Computed values

formula	system	functional	remark	result
amorphous phase of Al2SiO5	reaction Al-O + HBr → Al-Br + H-O of one molecule with one Al-O bond, product structure, from one representative bond of length 1.75 Å between the attacked Al (bound to 4 O) and the departing O (bound to 3 Al, at 93° and 146° to the bond)	r2SCAN+rVV10	a learned potential made the glass; other bonds change too; the molecule splits at another bond first	net atomic charge on the attacked Al (Bader) 2.46 e; Bader charge of the leaving oxygen -1.52 e; net atomic charge of the molecule's Br from Bader analysis -0.77 e; Bader charge q(H) of the transferred atom 0.65 e
aqueous conversion of [Hf(C2H5O2)(OH)5]²⁻ (octahedral, singlet, ligand bound by 1 alcohol O, protonated at alcohol O) to [Hf(C2H4O2)(OH)4]²⁻ (octahedral, singlet, ligand bound by 2 alcohol O)	balanced by liquid water; ligand, in any protonation state: ethylene glycol	ωB97M-V/SMD//B3LYP-D4 with no outer waters	not checked against measurements	standard Gibbs energy change at 25 °C -5.1 kJ mol⁻¹